Rb2HgSe (space group Fm-3m) by r²SCANh => computed Eg 2.8 eV
Pd₃ScMg₂ (space group P4/mmm), +3% uniaxial deformation along [110] by r²SCAN+SOC (remark: doubtful) => ΔE vs. the undeformed cell 5.625 meV atom⁻¹
zincblende ZnS (space group F4̄3m), +2% uniaxial deformation along [001] by PBEsol => ΔE vs. the undeformed cell 1.360 meV atom⁻¹, longitudinal stress in uniaxial tension (+) or compression (−) 1.214 GPa
ZrN (space group P6̄2m), under biaxial strain of +2.4% in the (0001) plane, other dimensions fixed by PBEsol (remark: without LO-TO splitting) => top zone-centre optical mode 620 1/cm
HfTiNi3W (space group R3m) by HSE06 => B0 198 GPa
HfSn3S3Se5 (space group P3m1), +1% uniaxial strain along [11-20] by r²SCAN+D3(BJ) => ΔE vs. the undeformed cell 0.863 meV atom⁻¹, longitudinal stress in uniaxial tension (+) or compression (−) 1.102 GPa
Zn₄CdSe₂Te₃ (space group R3m) by r²SCAN+SOC (remark: doubtful: it includes the strain energy of another functional's geometry) => E_form -0.6 eV atom⁻¹
AgGaSeTe (space group Cc), at 6 GPa by PBEsol (remark: without LO-TO splitting) => top zone-centre optical mode 266 1/cm
RhKF₆ (space group R3̄), P = 20 GPa by r2SCAN => lowest q = 0 optical phonon frequency ν_opt (minus sign if imaginary) -222.6 1/cm
RbSiH₂ (space group C2), +2% biaxial strain parallel to (100) by r2SCAN => low-frequency dielectric constant 6
AlInCaCl₅F (space group P1) by HSE06 => average volume per atom 27 Å³ per atom
Cd₂ZnC₃N₆ (space group C2/m) by r2SCAN (remark: doubtful) => directionally averaged hole effective mass (harmonic mean) 0.874 m_e
YAuAgAl (space group F-43m) by HSE06 => average volume per atom 20 Å³ per atom
Li2BeSiTe4 (space group I-4), at 4 GPa by HSE06 => average volume per atom 25 Å³ per atom
Ga₂ZnPdLa (space group F222) by LDA => near-Fermi-level density of states (DOS, window half-width ≈ 0.4 eV) 0.638 states/eV per atom
BiNb₅ (space group Cmmm) by mBEEF => average volume per atom 19 Å³ per atom
KCdSb (space group P63/mmc) by r2SCAN => electron band mass 0.04 m_e
HgAlSc₂ (space group Fm3̄m), fixed Sc₂AlIn cell by PBEsol => lowest q = 0 optical phonon frequency ν_opt (minus sign if imaginary) 109.1 1/cm
Hg₂Cd₂SeSTe₂ (space group Pm) by PET-OMat-S (machine-learned potential) => B0 39 GPa
CoPt2Al4 (space group R-3m), -1.2% biaxial strain in the (0001) plane by r2SCAN => average volume per atom 14 Å³ per atom
BaNa₂P₂ (space group I4/mmm) by SCAN+rVV10 => E_form -0.8 eV atom⁻¹
Si₃C₂Ge (space group I4̄m2) by N12 => E_form 0.2 eV atom⁻¹
TaSr₂NO₃ (space group Cmcm), -3.6% biaxial strain parallel to (010) by PBEsol (remark: doubtful: two programs disagree under PBEsol) => ΔE vs. the undeformed cell 33.21 meV atom⁻¹
PtCo₂Fe (space group P4/mmm) by PBEsol => elastic stiffness c12 181.7 GPa, elastic stiffness c13 182.2 GPa, elastic stiffness c33 303.6 GPa, elastic stiffness c44 166.1 GPa, highest spin moment of any atom 2.774 μ_B, Poisson's ratio (Hill) 0.287